DFT results

## HgPdSe2 in C2/m
r2SCAN+rVV10 results
effective electron mass in the b direction: 0.19 m_0
electron effective mass m_e* at 22° to [101]: 0.20 m_0
electron effective mass m_e* at 7° to [10−1]: 3.8 m_0

## CoCsSe3Y in Cmcm
r2SCAN+rVV10 results
electron effective mass along the c axis: 1.4 m_0
electron effective mass along a: 3.4 m_0

## C3H5F5O2S in P2_1/c
r2SCAN+rVV10 results
m_e* at 4° from a: 1.9 m_0
electron effective mass along a direction 4° from the reciprocal axis c*: 4.3 m_0
effective electron mass in the b direction: 7.2 m_0

## Zn2Ti3O8 in C2/m
r2SCAN results
effective electron mass in the b direction: 1.1 m_0
electron effective mass along a direction 23° from the reciprocal axis c*: 1.5 m_0
m_e* at 23° from a: 4.7 m_0

## AgCl6CuIn in C2
r2SCAN results
electron effective mass m_e* at 4° to [101]: 1.4 m_0
electron effective mass m_e* at 2° to [10−1]: 4.5 m_0
effective electron mass in the b direction: 8.6 m_0

## AuGaMg2Se4 in I-42m
r2SCAN+rVV10 results
in-plane (ab) electron effective mass: 0.15 m_0
electron effective mass along the c axis: 0.17 m_0

## HgI4In2Sn in C2/m
r2SCAN+rVV10 results
effective electron mass in the b direction: 0.28 m_0
electron effective mass along a direction 5° from the reciprocal axis c*: 0.31 m_0
m_e* at 5° from a: 0.33 m_0

## CsLiO3Pu in P2_1/m
r2SCAN results
effective electron mass in the b direction: 5.6 m_0
electron effective mass m_e* at 2° to [101]: 36 m_0

## F6MgPt in R-3
r2SCAN results
in-plane (ab) electron effective mass: 7.8 m_0
electron effective mass along the c axis: 3.6 m_0

## CeI6Sc2 in C2/m
r2SCAN+rVV10 results
effective electron mass in the b direction: 0.88 m_0
effective mass of electrons in the [101] direction: 4.5 m_0
electron effective mass m_e* at 14° to [10−1]: 6.8 m_0

## Na2Cu3(SeO3)4·4H2O in P2_1/c
r2SCAN results
electron effective mass along a: 28 m_0

## C15H15F3N4O2 in P-1
r2SCAN+rVV10 results
electron effective mass m_e* at 3° to [011]: 1.9 m_0
m_e* at 23° from a: 18 m_0
electron effective mass m_e* at 21° to [1−11]: 46 m_0

## Br2CaEuH2 in P4mm
r2SCAN results
in-plane (ab) electron effective mass: 0.55 m_0
electron effective mass along the c axis: 2.3 m_0

## B2Cr2Ni in Immm
r2SCAN results
electron effective mass along a: 1.4 m_0
electron effective mass along the c axis: 2.5 m_0
effective electron mass in the b direction: 3.9 m_0

## MnO9P3 in Pccn
r2SCAN+U results
effective electron mass in the b direction: 0.77 m_0
electron effective mass along a: 2.2 m_0

## C16H16BrNO4 in Cc
r2SCAN+rVV10 results
electron effective mass along the c axis: 6.6 m_0
effective electron mass along a*: 20 m_0